Computed values

HSE06 ΔSCF on r2SCAN geometries gives a Ga atom (neighbours O at 1.84, 1.85 and 1.87 Å; H at 1.59 Å; nearest metal Ga at 3.27 Å; 1.59 Å from the defect) at an O vacancy holding one H (charge +1; as H on metal; the missing O was bonded to 2 In and 1 Ga; nearest metals Ga at 1.7 Å, In at 2.4 Å, In at 2.6 Å, In at 3.3 Å and In at 3.6 Å) in amorphous indium gallium zinc oxide with an atomic ratio of In:Ga:Zn = 4:1:1 (remark: not checked against measurements; a learned potential made the glass; without the cell's charged background, about 0.2 eV higher per unit of positive charge) a core-level Ga 2p binding-energy shift (relative to its element's mean in the defect-free film) of 0.07 eV. HSE06 hybrid DFT predicts that a missing nitrogen atom adjacent to substitutional boron on the silicon site in sinoite (N2OSi2) (in its lowest form at each charge) (remark: the pair may not be bound; its two charges lie on unlike sites or axes; not checked against measurements) has a transition level above the valence band top at a hydrostatic volume change of -1.5% (0/-2) of 5.400 eV, a transition level above the valence band top at a hydrostatic volume change of +1.5% (0/-2) of 5.204 eV, a transition level above the valence band top at +2% biaxial strain in the (001) plane (0/-2) of 5.153 eV, a transition level above the valence band top at -1% strain under uniaxial stress along [100] (0/-2) of 5.349 eV and a transition level above the valence band top at +1% strain under uniaxial stress along [100] (0/-2) of 5.247 eV. r2SCAN+rVV10 predicts that a gain peak (mostly the rock of CH3 bonded to N) in the infrared difference spectrum (after less before, reacting groups only, field normal to the surface, 20 cm-1 line width) of the step O-HfCl3* + Me2NNH2 → O-HfCl2(NHNMe2)* + HCl (earlier: HfCl4 binds at O-H and loses Cl as HCl) on (101) surface of α-cristobalite SiO2 with 4.9 Q³ silanols/nm² (1.6 nm² cell) (remark: such values missed their lab check in r2SCAN+rVV10; the product may have lower forms) has a harmonic wavenumber of 1261 cm-1. HISS gives antisite nitrogen on the boron sublattice in BN in F-43m, no. 216 (net spin 1 μB at charge -1 and 0 μB at charge -2, in a metastable form at charge -1) a mass-weighted displacement ΔQ between the charge states (-1/-2) of 0.94 amu^½ Å and a largest displacement of an atom between the charge states (-1/-2) of 0.15 Å. r2SCAN meta-GGA gives an As dangling bond (back-bonded to two Ga and one In) near the Al2O3/In0.5Ga0.5As(110) interface (1.0 Å into the In0.5Ga0.5As from interface 1, the upper (110) face of In0.5Ga0.5As against Al2O3, total charge 0, reaction: As• + H2O → As-OH + H) (remark: one path at one site in one model; the released atom ends up bonded, not free; an end point may not be fully relaxed; more than one step, with one saddle converged; not checked against measurements) an energy of the transition state relative to the neutral dangling bond alone and H2O in the gas of 1.22 eV. r2SCAN+rVV10 gives monoclinic P21/c Hf0.5Zr0.5O2 with 6.25% cation-site Er doping and 1.56% of O sites vacant for charge compensation (clamped to the polar phase's (001) plane at -2% biaxial strain, in its own lowest orientation, one quasi-random Hf15Zr15Er2O63 cell) a mean bond length of O of 2.117 Å. HISS predicts that substitutional phosphorus on the silicon site adjacent to antisite carbon on the silicon sublattice in 4H-CSi (on the quasi-cubic site of Si and the quasi-cubic site of Si, net spin 0 μB at charge +1 and 1 μB at charge 0) (remark: one charge is never the lowest (negative U); such values missed their lab check) has a vertical photoionization energy (electron release from charge 0) of 1.80 eV and a vertical emission energy if radiative (hole capture at charge 0) of 1.89 eV. HSE06//r2SCAN+rVV10 predicts that (010)-oriented α-MoO3 with 1.5 HCl/nm² adsorbed on a previously adsorbate-free surface (1.29 nm² cell) (remark: the slab may be too thin) has a highest occupied level of the slab's upper half (relative to vacuum) of -9.04 eV and a lowest unoccupied level of the slab's upper half (relative to vacuum) of -6.35 eV. r2SCAN+rVV10 gives initially clean Ge(100)-p(2×2) with buckled dimers after adsorption of 9.4 I atoms per nm² (1.28 nm² cell) (remark: a rebuilt layer, which a real surface needn't reach; from a provisional projection) a mean I-Ge ICOHP (added I bonded to 1 Ge) of -4.69 eV and a mean I-Ge bond order ICOBI (added I bonded to 1 Ge) of 0.91. HSE06-D3(BJ)//r2SCAN+rVV10 predicts that a neutral Sn atom on Ga's site in bare GaSb(110) surface (1.58 nm² cell) (remark: r2SCAN+rVV10 missed its lab check; its electronic state is in doubt) has a segregation energy from the sixth atomic layer to the top atomic layer (negative if favourable) of -1.03 eV, a segregation energy from the sixth atomic layer to the second atomic layer (negative if favourable) of -0.40 eV, a segregation energy from the sixth atomic layer to the third atomic layer (negative if favourable) of -0.30 eV and a segregation energy from the sixth atomic layer to the fourth atomic layer (negative if favourable) of -0.19 eV. rev-vdW-DF2//r2SCAN+rVV10 predicts that the reaction H(surface) + 1/2 F2(g) → F(surface) + 1/2 H2(g) on diamond(111), with one H on each top C atom, after replacing 13.7 H per nm² by F (0.88 nm² cell) (remark: r2SCAN+rVV10 missed its lab check on metals) has a mean reaction energy (from zero up to this coverage) of -1.74 eV. PBEsol ΔSCF on HSE06 geometries predicts that an O atom (bonded to 2 Si at 1.61 to 1.68 Å with an angle of 125°; 2.5 Å from the defect's centre; 0.9 Å into the amorphous SiO2 from the interface at the Si face (0001) of 4H-SiC) at an O vacancy with added H (charge +1; 0.8 Å into the amorphous SiO2 from the interface at the Si face (0001) of 4H-SiC) in a stack of nitrided SiO2 on the polar faces of 4H-SiC (remark: atoms' shifts narrowly missed their lab check; one small model of the interface; a lower structure may be missing) has a core-level O 1s binding-energy shift (relative to the same atom without the defect) of 0.97 eV, an initial-state part of the O 1s shift (relative to the same atom without the defect) of 1.09 eV and a final-state (screening) part of the O 1s shift (relative to the same atom without the defect) of -0.12 eV. r2SCAN+rVV10 on rev-vdW-DF2 geometries gives an ordered monolayer of the phosphonic acid C18H39O3P (R-PO(OH)2 → RPO3H* + ½ H2, R = octadecyl) on bare θ-TaN(0001), ending in Ta (3.36 molecules per nm², 1 per cell) (remark: this kind of calculation missed its lab check; such changes were mostly too negative; a packing that reacted further is lower, so the layer may not last) a change in work function on coating of -3.18 eV. r2SCAN meta-GGA gives the W-for-Al substitution at the Σ11 (113) symmetric [1-10] tilt GB in Al3Sc (L1_2) (one solute atom per 1.11 nm²) (remark: not checked against measurements) a segregation energy from a substitutional site in bulk Al3Sc (negative if bound) (most stable site) of -0.17 eV. PBEsol on r2SCAN geometries predicts that interstitial Cd in Ta2N in P-31m (remark: not checked against measurements) has a solution energy (against bulk Cd) of 8.81 eV. r2SCAN+rVV10//rev-vdW-DF2 predicts that the reaction hfac* + NH3* → Hhfac* + NH2* on Rh(100) (Hhfac: hexafluoroacetylacetone (enol), hfac: hexafluoroacetylacetonate) (remark: the same calculation in rev-vdW-DF2 missed its lab check; a lower minimum lies just before the saddle) has an activation barrier from the separately adsorbed reactants of 0.71 eV. r2SCAN molecular dynamics gives the recoil ejection of CuO from the surface of initially clean Cu(111) with 9.1 O atoms added per nm² (kick along the outward normal to the group CuO as a whole with ligands that it shared with its neighbours, which has 6 Cu-Cu, 1 Cu-O and 2 O-Cu bonds to the surface and whose Cu lies 0.75 Å below the highest atom, 0.66 nm² cell at 0 K, one trajectory after a recoil of 11.09 eV) (remark: may be off, as the trajectory didn't conserve energy well) a magnetic moment within the CuO's atomic spheres (at 10.03 fs) of 0.00 μB, a magnetic moment within the CuO's atomic spheres (at 21.1 fs) of 0.00 μB, a magnetic moment within the CuO's atomic spheres (at 32.97 fs) of 0.64 μB, a magnetic moment within the CuO's atomic spheres (at 48.4 fs) of 0.75 μB, a magnetic moment within the CuO's atomic spheres (at 63.94 fs) of 0.78 μB and a magnetic moment within the CuO's atomic spheres (at 81.58 fs) of 0.79 μB. r2SCAN+rVV10 gives the band of the Mo-O stretch of OH bonded to Hf and Mo (one mode per cell) at the reacting site after the step O-MoF5* + H2O → O-MoF4(OH)* + HF (earlier: MoF6 binds at O-H and loses F as HF) on hydroxylated (-111) surface of monoclinic HfO2 with 2.3 terminal OH/nm² and 2.3 bridging OH/nm² (1.3 nm² cell) (remark: such values missed their lab check in r2SCAN+rVV10; other bonds also changed, which the equation doesn't show; the product may have lower forms) a harmonic wavenumber of 502 cm-1. PBEsol on r2SCAN geometries gives rhenium diffusion by exchange with a vacancy in AlIr in Pm-3m, no. 221 (on Ir's site, paired with a vacancy of Ir) (remark: not checked against measurements; may not be converged with the cell's size) a solute-vacancy binding energy (positive if they attract) of -0.18 eV. r2SCAN meta-GGA predicts that Ru occupying Mo sites at the (211) twin boundary of C11b MoSi2 (one solute atom per 0.85 nm²) (remark: not checked against measurements) has a Rice-Wang change in the work of separation per solute atom (negative if embrittling) (solute at its most stable site on either fracture surface) of -1.10 eV, a change in the work of separation per area (solute at its most stable site on either fracture surface) of -0.21 J/m² and a free-surface segregation energy from a substitutional site in bulk MoSi2 (negative if bound) (solute at its most stable site on either fracture surface) of -1.64 eV. G0W0@ωB97X-D3(BJ)//ωB97X-D3(BJ) predicts that gaseous Fe(C2Me2)(CO)3 (name: (2-butyne)tricarbonyliron) (remark: not checked against measurements) has a binding energy of occupied level 13 (counted from the highest, with levels of like energy grouped) of 16.3 eV, a binding energy of occupied level 14 (counted from the highest, with levels of like energy grouped) of 16.4 eV, a binding energy of occupied level 15 (counted from the highest, with levels of like energy grouped) of 18.6 eV, a binding energy of occupied level 16 (counted from the highest, with levels of like energy grouped) of 19.1 eV, a binding energy of occupied level 17 (counted from the highest, with levels of like energy grouped) of 21.8 eV and a binding energy of occupied level 18 (counted from the highest, with levels of like energy grouped) of 23.7 eV. ωB97X-D3(BJ) gives the reactant complex of the gas-phase ligand exchange Mo((CH3)3CN)2(N(CH3)2)2 + BH3 → MoH((CH3)3CN)2(N(CH3)2) + BH2N(CH3)2 (singlet) a B-N distance (bond that the reaction forms) of 1.56 Å and a B-N Mayer bond order (bond that the reaction forms) of 0.84. ωB97M-V//r2SCAN+rVV10 predicts that the reaction Ga(NH2)* + Cl* + NH3(g) → Ga(NH2)2* + HCl(g) at a top Ga atom (originally bonded to 3 N and 2 Cl) on (0001) surface of GaN with an Cl : top-Ga ratio of 3 : 4 (1.05 nm² cell) (remark: not checked against measurements; a state may be metastable; the polar slab has an unscreened field) has a reaction energy of the ligand's uptake of 0.68 eV. r2SCAN ΔSCF gives an O atom (of a hydroxyl; neighbours Zn at 1.92 Å (which has 4 O), Zn at 1.95 Å (4 O); H at 0.991 Å; 0.99 Å from the defect) at interstitial H (charge +1; as a hydroxyl; nearest metals Zn at 2.5 Å, Zn at 2.5 Å, Zn at 2.6 Å, Zn at 2.8 Å and Zn at 2.9 Å) in amorphous ternary oxide containing gallium and zinc in a mole ratio of 1 to 5 (remark: a learned potential made the glass; includes a lasting rearrangement of the glass; without the cell's charged background, about 0.2 eV higher per unit of positive charge) a core-level O 1s binding-energy shift (relative to its element's mean in the defect-free film) of 1.06 eV.